[r2SCAN] Fe2B in I4/mcm, (101)-oriented surface, 8.0 Å thick layer (remark: doubtful: it includes the strain energy of another functional's geometry): surface energy = 2.6 J/m2
[PBEsol] HfZrO4 in Pmmn, (010)-oriented surface, 7.2 Å thick layer: surface energy = 1.1 J/m2
[PET-OMat-S (machine-learned potential)] rock salt AlN, (001)-oriented surface, 6.1 Å thick layer: surface energy = 1.3 J/m2
[revPBE] orthorhombic NiSi in Pnma, (100)-oriented surface, 10.4 Å thick layer (remark: doubtful: it includes the strain energy of another functional's geometry): surface energy = 2.0 J/m2
[PBE] alpha-quartz GeO2 in P3121, (0001)-oriented surface, 5.8 Å thick layer: surface energy = 1.5 J/m2
[PBE] AuCu3Sn4 in C2/m, (010)-oriented surface, 8.5 Å thick layer: surface energy = 0.7 J/m2
[PBEsol] AuCuSnBi in P3m1, (11-20)-oriented surface, 6.5 Å thick layer: surface energy = 0.7 J/m2
[PET-MAD-S 1.6 (machine-learned potential)] TaNb3V2C6 in C2/m, (100)-oriented surface, 13.8 Å thick layer: surface energy = 3.3 J/m2
[PBE] delafossite PdCoO2, (11-20)-oriented surface, 4.3 Å thick layer: surface energy = 1.4 J/m2
[PET-OMat-S (machine-learned potential)] Fe5Co in Cmmm, (010)-oriented surface, 6.0 Å thick layer: surface energy = 2.6 J/m2
[PBEsol] TiNbRu4Al2 in R-3m, (11-20)-oriented surface, 8.6 Å thick layer: surface energy = 2.7 J/m2
[PBE+D3(BJ)] chalcopyrite CuAlSe2, (110)-oriented surface, 3.9 Å thick layer (remark: doubtful: it includes the strain energy of another functional's geometry): surface energy = 0.5 J/m2
[MACE-MPA-0 (machine-learned potential)] Nb2Cr2CN in P21/m, (010)-oriented surface, 6.1 Å thick layer: surface energy = 2.7 J/m2
[r2SCAN] Ta2As3P in Cm, (010)-oriented surface, 6.7 Å thick layer (remark: doubtful: it includes the strain energy of another functional's geometry): surface energy = 1.8 J/m2
[PBE] monoclinic ZrO2 in P21/c, (001) surface, 7.8 Å film (remark: doubtful: it includes the strain energy of another functional's geometry): surface energy = 1.1 J/m2 [experiment: ZrO2 (monoclinic, P21/c): mean surface energy = 1.9 J/m² (surface enthalpy, derived from experimental data)]
[LDA] SnHfS3 in Pnma, (010)-oriented surface, 5.5 Å thick layer: surface energy = 0.8 J/m2
[PBEsol] VPtSi in F-43m, (110) surface, 6.1 Å film: surface energy = 2.0 J/m2
[revPBE] B2 NiAl in Pm-3m, (110)-oriented surface, 4.1 Å thick layer: surface energy = 1.7 J/m2
[PBE] YNi2B2C in I4/mmm, (100)-oriented surface, 5.3 Å thick layer: surface energy = 2.1 J/m2
[PBE] TiSiC2 in P3m1, (11-20)-oriented surface, 6.4 Å thick layer: surface energy = 1.9 J/m2
[PBEsol] ZrTiSiGe in P21/m, (010)-oriented surface, 7.4 Å thick layer: surface energy = 1.9 J/m2
[PET-MAD-S 1.6 (machine-learned potential)] ZrTi3N4 in R-3m, (11-20) surface, 4.6 Å film: surface energy = 3.1 J/m2
[WC] wurtzite AlP in P63mc, (11-20)-oriented surface, 5.8 Å thick layer (remark: doubtful: it includes the strain energy of another functional's geometry): surface energy = 1.0 J/m2
[PBE] InGa2Sb2As in P3m1, (11-20)-oriented surface, 8.6 Å thick layer (remark: doubtful: it includes the strain energy of another functional's geometry): surface energy = 0.4 J/m2